We ran PBEsol on gamma-TiAl [P4/mmm] (-1.6% uniaxial strain along [110]) and found that its atomic volume is 16 A^3/atom.

We ran PBEsol on cubic BaCl2 (under 4 GPa pressure) and found that its lowest optical-branch frequency at the BZ center (negative for an imaginary mode) is 165.7 cm⁻¹, its average lattice thermal conductivity at 300 K is 7.089 W/m-K and its Tr(κL)/3 at 300 K with zero isotopic mass variance is 7.212 W/m-K.

When Hf2Al [I4/mcm, tetragonal] (same cell size and shape as Hf2Ni) is calculated with PBE, the electronic DOS in a window of about ±0.2 eV centered on the Fermi energy is 0.879 states/eV per atom.

We ran vdW-DF-C09 on B6P [R-3m, rhombohedral] ((0001) biaxial strain, ε = -1.2%) (remark: doubtful) and found that its directionally averaged hole effective mass (harmonic mean) is 0.760 m0.